Simulation summary

Mg4IrPtGe2 (space group P-6m2) / DFT (r2SCAN) / unscreened free-carrier plasma energy ħω_p: 4.42 eV / lowest unscreened intraband plasma energy over electric-field directions: 0.65 eV / energy of the lowest plasmon mode: 16.80 eV / solar absorptance of an opaque sample: 49 % / visible transmittance T_vis at a film thickness of 10 nm: 30 % / hyperbolic bandwidth: 0.30 eV
Ta4BAs (space group P4/mcc) / DFT (r2SCAN) / free-carrier plasma frequency: 3.63 eV / r.m.s. Fermi speed: 4.76 ×10⁵ m/s / ρλ: 19.3 ×10⁻¹⁶ Ω m² / minimum plasma energy ħω_p: 3.37 eV / Drude plasma energy (maximum over directions): 4.11 eV / ρ × λ (best axis): 16.3 ×10⁻¹⁶ Ω m²
SrNiCuSi2 (space group I-4m2) / DFT (r2SCAN) / elastic stiffness C11: 187 GPa / elastic stiffness C12: 48.2 GPa / elastic stiffness C13: 64.3 GPa / elastic stiffness C33: 124 GPa / elastic stiffness C44: 65.9 GPa / elastic stiffness C66: 47.1 GPa
Ba2CdAsP (space group Cmc21) / r2SCAN+rVV10 / valence-band separation Ev1 − Ev2: 0.11 eV
SrY4Rh5 (space group P4/mmm) / DFT (r2SCAN) / lightness (L*): 73 / color coordinate a*: 5 / colour coordinate b*: 11 / metric chroma C*ab: 12
SrBiCuS3 (space group P21/m) / DFT (r2SCAN) / centroid of the occupied S 3p PDOS (E_VBM = 0): -3.32 eV
RbLaSi(CN2)4 (space group I-4) / DFT (r2SCAN) / hole effective mass in the ab plane: 4.2 m_0 / effective hole mass along the crystallographic c axis: 10 m_0
CsScGeTe3 (space group P21/m) / r2SCAN+rVV10 / average volume per atom: 35.8 Å³ per atom